Task: estimate the RPBE on r²SCAN+rVV10 geometries result for free-standing defect-free H-phase WSe2 monolayer with one W adatom, at 4% biaxial tensile strain (remark: the same calculation in r2SCAN+rVV10 missed its lab check).
Answer: adsorption energy at the most stable site, relative to the isolated atom (positive = bound) 4.04 eV

Task: estimate the HSE06+rVV10 on r²SCAN+rVV10 geometries result for a single Li adatom on suspended graphene with one C vacancy, biaxially stretched by 4% (remark: the same calculation in r2SCAN+rVV10 missed its lab check).
Answer: adsorption energy at the most stable site, relative to the isolated atom (positive = bound) 3.34 eV, energy of the transition state for crossing the sheet, with the free atom as zero -1.72 eV, lowest-energy-site energy with respect to an adatom on the pristine monolayer -1.64 eV and energy change from an adatom on the pristine sheet to the transition state for crossing the sheet -0.03 eV

Q: What does RPBE on r²SCAN+rVV10 geometries give for single Sn atom on freestanding monolayer 1H-WSe2 with one W and three adjacent Se atoms removed from the upper face (remark: the same calculation in r2SCAN+rVV10 missed its lab check)?
A: The adsorption energy at the most stable site, relative to the isolated atom (positive = bound) is 2.20 eV, the energy of the transition state for crossing the sheet, with the free atom as zero is -1.63 eV, the lowest-energy-site energy with respect to an adatom on the pristine monolayer is -1.74 eV and the energy change from an adatom on the pristine sheet to the transition state for crossing the sheet is -1.17 eV.

Q: What does r²SCAN+rVV10 on rev-vdW-DF2 geometries give for one Cu atom on free-standing pristine monolayer 1H-TaS2 (remark: this method missed its lab check; noisy, as this method makes the sheet falsely magnetic)?
A: The adsorption energy at the most stable site, relative to the isolated atom (positive = bound) is 3.24 eV and the energy of the transition state for crossing the sheet, with the free atom as zero is 0.04 eV.

Task: estimate the RPBE on r²SCAN+rVV10 geometries result for one Al atom on a free-standing pristine MoS2 monolayer with the trigonal prismatic 1H structure (remark: the same calculation in r2SCAN+rVV10 missed its lab check).
Answer: adsorption energy at the most stable site, relative to the isolated atom (positive = bound) 0.99 eV and energy of the transition state for crossing the sheet, with the free atom as zero 2.81 eV

Q: What does PBEsol on rescaled r²SCAN geometries give for the Ti_Al-B_i pair in Al (Fm-3m) (108 atoms in the defect-free supercell) (remark: not checked against measurements; takes r2SCAN's k-mesh correction, which is too large for this functional; the interaction reaches far, so further shells and periodic images may matter)?
A: The binding energy of the lowest-energy configuration found (positive = attractive) is 0.251 eV.

Q: What does HSE06+rVV10 on r²SCAN+rVV10 geometries give for isolated Mo atom on defective free-standing ML 1T-ZrS2 (one V_S, upper S sublayer) (remark: the same calculation in r2SCAN+rVV10 missed its lab check)?
A: The adsorption energy at the most stable site, relative to the isolated atom (positive = bound) is 4.15 eV and the lowest-energy-site energy with respect to an adatom on the pristine monolayer is -0.64 eV.

Q: What does rev-vdW-DF2 on r²SCAN+rVV10 geometries give for a single Mn adatom on suspended graphene with one C vacancy, biaxially stretched by 6% (remark: the same calculation in r2SCAN+rVV10 missed its lab check)?
A: The adsorption energy at the most stable site, relative to the isolated atom (positive = bound) is 7.40 eV, the energy of the transition state for crossing the sheet, with the free atom as zero is -6.54 eV, the lowest-energy-site energy with respect to an adatom on the pristine monolayer is -6.81 eV and the energy change from an adatom on the pristine sheet to the transition state for crossing the sheet is -5.95 eV.

Q: What does RPBE on r²SCAN+rVV10 geometries give for one nickel atom on an unsupported, defect-free monolayer of 1T-SnS2 (remark: the same calculation in r2SCAN+rVV10 missed its lab check)?
A: The adsorption energy at the most stable site, relative to the isolated atom (positive = bound) is 3.80 eV and the energy of the transition state for crossing the sheet, with the free atom as zero is -1.63 eV.

Q: What does r²SCAN+rVV10 give for one Al atom on free-standing pristine monolayer h-BN, at 6% biaxial tension (remark: this method missed its lab check)?
A: The adsorption energy at the most stable site, relative to the isolated atom (positive = bound) is 0.51 eV, the energy of the transition state for crossing the sheet, with the free atom as zero is 2.03 eV, the energy at the most stable site relative to bulk Al is 3.22 eV and the energy of the penetration transition state referenced to bulk Al is 5.77 eV.

Task: estimate the PBEsol on rescaled r²SCAN geometries result for the Ti_Ir-C_i pair in Ir (Fm-3m) (108-site supercell, pair separation 2.14 Å, 4 common host neighbors, C coordinated by 5 Ir) (remark: not checked against measurements; the interaction reaches far, so further shells and periodic images may matter).
Answer: binding energy (positive for attraction) 0.310 eV

Q: What does r²SCAN give for the Ta-Cl pair (Ta on Cu's site and Cl on Cu's site) in Cu (Fm-3m) (108-site supercell, 2.48 Å apart, on lattice sites 2.53 Å apart, sharing 4 host neighbours) (remark: this method missed its lab check on indium's pairs in Cu and Ag; the interaction reaches far, so further shells and periodic images may matter)?
A: The binding energy (positive for attraction) is 0.035 eV.

Task: estimate the HSE06+rVV10 on r²SCAN+rVV10 geometries result for a single Au atom on freestanding graphene containing a 21.8° tilt grain boundary composed of 5-7 rings (remark: the same calculation in r2SCAN+rVV10 missed its lab check).
Answer: adsorption energy at the most stable site, relative to the isolated atom (positive = bound) 0.46 eV, energy of the transition state for crossing the sheet, with the free atom as zero 6.93 eV, lowest-energy-site energy with respect to an adatom on the pristine monolayer -0.15 eV and energy change from an adatom on the pristine sheet to the transition state for crossing the sheet 7.24 eV

Task: estimate the r²SCAN+rVV10 result for lone molybdenum atom on a free-standing one-layer 1T-SnS2 membrane with two S vacancies, one in each face and as near each other as possible (remark: this method missed its lab check; a lower state that displaces an atom of the sheet isn't counted).
Answer: adsorption energy at the most stable site, relative to the isolated atom (positive = bound) 5.07 eV, energy at the most stable site relative to bulk Mo 0.92 eV and lowest-energy-site energy with respect to an adatom on the pristine monolayer -1.32 eV

Q: What does HSE06+rVV10 on r²SCAN+rVV10 geometries give for one Hf atom on free-standing monolayer 1H-WSe2 with two Se vacancies, one in each face and as close as they can be (remark: the same calculation in r2SCAN+rVV10 missed its lab check)?
A: The adsorption energy at the most stable site, relative to the isolated atom (positive = bound) is 6.03 eV, the energy of the transition state for crossing the sheet, with the free atom as zero is -2.89 eV, the lowest-energy-site energy with respect to an adatom on the pristine monolayer is -4.39 eV and the energy change from an adatom on the pristine sheet to the transition state for crossing the sheet is -1.24 eV.

Q: What does RPBE on r²SCAN+rVV10 geometries give for an Pt atom adsorbed on free-standing graphene containing a divacancy with 4 N-for-C substitutions around its edge (remark: the same calculation in r2SCAN+rVV10 missed its lab check)?
A: The adsorption energy at the most stable site, relative to the isolated atom (positive = bound) is 6.49 eV and the lowest-energy-site energy with respect to an adatom on the pristine monolayer is -5.40 eV.

Q: What does r²SCAN+rVV10 give for one Na atom on a free-standing trigonal-prismatic (1H) WSe2 monolayer missing one Se atom from its upper face (remark: this method missed its lab check)?
A: The adsorption energy at the most stable site, relative to the isolated atom (positive = bound) is 2.05 eV, the energy of the transition state for crossing the sheet, with the free atom as zero is 4.23 eV, the energy at the most stable site relative to bulk Na is -0.92 eV, the energy of the penetration transition state referenced to bulk Na is 5.37 eV, the lowest-energy-site energy with respect to an adatom on the pristine monolayer is -1.25 eV and the energy change from an adatom on the pristine sheet to the transition state for crossing the sheet is 5.04 eV.

Q: What does rev-vdW-DF2 on r²SCAN+rVV10 geometries give for single Ti atom on suspended monolayer h-BN with a B monovacancy, 2% biaxial tension applied (remark: the same calculation in r2SCAN+rVV10 missed its lab check)?
A: The adsorption energy at the most stable site, relative to the isolated atom (positive = bound) is 11.96 eV, the energy of the transition state for crossing the sheet, with the free atom as zero is -10.89 eV, the lowest-energy-site energy with respect to an adatom on the pristine monolayer is -10.95 eV and the energy change from an adatom on the pristine sheet to the transition state for crossing the sheet is -9.87 eV.

Q: What does HSE06+rVV10 on r²SCAN+rVV10 geometries give for single Mg atom on free-standing monolayer 1H-WSe2 with a single W vacancy (remark: the same calculation in r2SCAN+rVV10 missed its lab check)?
A: The adsorption energy at the most stable site, relative to the isolated atom (positive = bound) is 5.24 eV and the lowest-energy-site energy with respect to an adatom on the pristine monolayer is -4.93 eV.

Task: estimate the RPBE on r²SCAN+rVV10 geometries result for one Zr atom on suspended single-layer h-BN with a 21.8° tilt GB made of 5-7 rings, B-B bonded (remark: the same calculation in r2SCAN+rVV10 missed its lab check).
Answer: adsorption energy at the most stable site, relative to the isolated atom (positive = bound) 1.42 eV, energy of the transition state for crossing the sheet, with the free atom as zero 1.50 eV, lowest-energy-site energy with respect to an adatom on the pristine monolayer -0.95 eV and energy change from an adatom on the pristine sheet to the transition state for crossing the sheet 1.97 eV

Q: What does rev-vdW-DF2 give for one Mg atom on a free-standing trigonal-prismatic (1H) NbS2 monolayer missing one S atom from its upper face (remark: the same calculation in r2SCAN+rVV10 missed its lab check; a site away from the opening is lower)?
A: The adsorption energy at the most stable site, relative to the isolated atom (positive = bound) is 2.12 eV, the energy at the most stable site relative to bulk Mg is -0.75 eV and the lowest-energy-site energy with respect to an adatom on the pristine monolayer is 0.78 eV.

Task: estimate the RPBE on r²SCAN+rVV10 geometries result for one Cu atom on unsupported monolayer h-BN with a hole formed by removing one N and its three neighbours, its 6 rim atoms each bonded to one H (remark: the same calculation in r2SCAN+rVV10 missed its lab check).
Answer: adsorption energy at the most stable site, relative to the isolated atom (positive = bound) -0.06 eV, energy of the transition state for crossing the sheet, with the free atom as zero 0.80 eV, lowest-energy-site energy with respect to an adatom on the pristine monolayer -0.06 eV and energy change from an adatom on the pristine sheet to the transition state for crossing the sheet 0.69 eV

Task: estimate the rev-vdW-DF2 on r²SCAN+rVV10 geometries result for lone iridium atom on a free-standing one-layer 1T-SnS2 membrane with two S vacancies, one in each face and as near each other as possible (remark: the same calculation in r2SCAN+rVV10 missed its lab check).
Answer: adsorption energy at the most stable site, relative to the isolated atom (positive = bound) 7.14 eV, energy of the transition state for crossing the sheet, with the free atom as zero -4.88 eV, lowest-energy-site energy with respect to an adatom on the pristine monolayer -1.01 eV and energy change from an adatom on the pristine sheet to the transition state for crossing the sheet 1.25 eV

Task: estimate the rev-vdW-DF2 on r²SCAN+rVV10 geometries result for single lead adatom on a suspended hexagonal SiO2 bilayer without defects (remark: the same calculation in r2SCAN+rVV10 missed its lab check).
Answer: adsorption energy at the most stable site, relative to the isolated atom (positive = bound) 0.25 eV and energy of the transition state for crossing the sheet, with the free atom as zero 1.71 eV

Task: estimate the rev-vdW-DF2 on r²SCAN+rVV10 geometries result for one Ag atom on a free-standing trigonal-prismatic (1H) WS2 monolayer lacking one S atom in the upper face and the S atom directly beneath it (remark: the same calculation in r2SCAN+rVV10 missed its lab check).
Answer: adsorption energy at the most stable site, relative to the isolated atom (positive = bound) 1.88 eV, energy of the transition state for crossing the sheet, with the free atom as zero 3.19 eV, lowest-energy-site energy with respect to an adatom on the pristine monolayer -1.31 eV and energy change from an adatom on the pristine sheet to the transition state for crossing the sheet 3.77 eV

Task: estimate the HSE06+rVV10 on r²SCAN+rVV10 geometries result for one Sc atom on a free-standing trigonal-prismatic (1H) WSe2 monolayer lacking one Se atom in the upper face and the Se atom directly beneath it (remark: the same calculation in r2SCAN+rVV10 missed its lab check).
Answer: adsorption energy at the most stable site, relative to the isolated atom (positive = bound) 4.15 eV, energy of the transition state for crossing the sheet, with the free atom as zero -1.72 eV, lowest-energy-site energy with respect to an adatom on the pristine monolayer -2.96 eV and energy change from an adatom on the pristine sheet to the transition state for crossing the sheet -0.54 eV

Q: What does RPBE on rescaled r²SCAN geometries give for the interstitial O-O pair in Ru (P63/mmc) (pair at 1.95 Å in a cell of 96 lattice sites, bridged by 3 host atoms, 4 Ru in the first shell of each O) (remark: not checked against measurements; the interaction reaches far, so further shells and periodic images may matter)?
A: The binding energy (positive for attraction) is -2.026 eV.

Task: estimate the r²SCAN+rVV10 result for one Sb atom on free-standing monolayer 1H-MoSe2 with one Mo vacancy (remark: this method missed its lab check).
Answer: adsorption energy at the most stable site, relative to the isolated atom (positive = bound) 4.11 eV, energy at the most stable site relative to bulk Sb -1.32 eV and lowest-energy-site energy with respect to an adatom on the pristine monolayer -3.82 eV

Task: estimate the HSE06+rVV10 on r²SCAN+rVV10 geometries result for one Ni atom on free-standing monolayer 1H-MoTe2 with one Mo vacancy (remark: the same calculation in r2SCAN+rVV10 missed its lab check).
Answer: adsorption energy at the most stable site, relative to the isolated atom (positive = bound) 5.80 eV and energy of the transition state for crossing the sheet, with the free atom as zero -5.56 eV

Q: What does r²SCAN+rVV10 give for one Mo atom on free-standing pristine monolayer 1H-WSe2, at 6% biaxial tension (remark: this method missed its lab check)?
A: The adsorption energy at the most stable site, relative to the isolated atom (positive = bound) is 4.27 eV and the energy at the most stable site relative to bulk Mo is 1.73 eV.

Q: What does HSE06+rVV10 on r²SCAN+rVV10 geometries give for single Fe atom on freestanding monolayer 1H-WSe2 with one W and three adjacent Se atoms removed from the upper face (remark: the same calculation in r2SCAN+rVV10 missed its lab check)?
A: The adsorption energy at the most stable site, relative to the isolated atom (positive = bound) is 4.31 eV and the lowest-energy-site energy with respect to an adatom on the pristine monolayer is -3.96 eV.

Q: What does rev-vdW-DF2 on r²SCAN+rVV10 geometries give for single Au atom on freestanding monolayer 1H-MoS2 with one Mo and three adjacent S atoms removed from the upper face (remark: the same calculation in r2SCAN+rVV10 missed its lab check)?
A: The adsorption energy at the most stable site, relative to the isolated atom (positive = bound) is 3.19 eV, the energy of the transition state for crossing the sheet, with the free atom as zero is -2.50 eV, the lowest-energy-site energy with respect to an adatom on the pristine monolayer is -2.29 eV and the energy change from an adatom on the pristine sheet to the transition state for crossing the sheet is -1.60 eV.